{"formula": "WMoSe4", "case": "two-dimensional (2D) nanosheet", "xc": "DFT-PBEsol", "remark": "doubtful", "CBM effective mass [m_0]": 0.50}
{"formula": "tetragonal Sr2TiSnO6", "sg": "P4/mmm, No. 123", "case": "under 8 GPa", "xc": "PBE+U", "remark": "doubtful", "CBM effective mass [m_0]": 0.82}
{"formula": "trigonal YAl4BN6", "sg": "P3m1, No. 156", "case": "under 12 GPa", "xc": "DFT (LDA)", "remark": "doubtful", "CBM effective mass [m_0]": 1.67}
{"formula": "rhombohedral thallium indium disulfide (TlInS2)", "sg": "R-3m, No. 166", "xc": "DFT-r2SCAN", "CBM effective mass [m_0]": 0.26}
{"formula": "trigonal Cd6S5Se", "sg": "P3m1, No. 156", "case": "(10-10) plane strained biaxially by +0.8%", "xc": "DFT-PBEsol", "CBM effective mass [m_0]": 0.10}
{"formula": "trigonal MgCd3S2Se2", "sg": "P3m1, No. 156", "xc": "DFT-r2SCAN", "CBM effective mass [m_0]": 0.15}
{"formula": "monoclinic In2BAl3N6", "sg": "Cm, No. 8", "xc": "DFT (LDA)", "CBM effective mass [m_0]": 0.29}
{"formula": "tetragonal Li2SrSnS4", "sg": "I-42m, No. 121", "case": "-1.2% [100] uniaxial strain", "xc": "PBE+D3(BJ)", "CBM effective mass [m_0]": 0.70}
{"formula": "triclinic Sn3SeO6", "sg": "P-1, No. 2", "case": "(001) plane strained biaxially by +0.8%", "xc": "rev-vdW-DF2", "CBM effective mass [m_0]": 0.65}
{"formula": "rhombohedral Li2SbNbO6", "sg": "R-3, No. 148", "case": "+1% [11-20] uniaxial strain", "xc": "DFT-PBE", "remark": "doubtful", "CBM effective mass [m_0]": 0.69}
{"formula": "tetragonal CdZn4S5", "sg": "I-4m2, No. 119", "xc": "DFT-PBE", "CBM effective mass [m_0]": 0.16}
{"formula": "monoclinic GaAlPSb", "sg": "Cm, No. 8", "case": "at the lattice parameters of GaAlAsSb", "xc": "DFT-PBE", "remark": "doubtful: the gap is so narrow that the bands may be inverted", "CBM effective mass [m_0]": 0.06}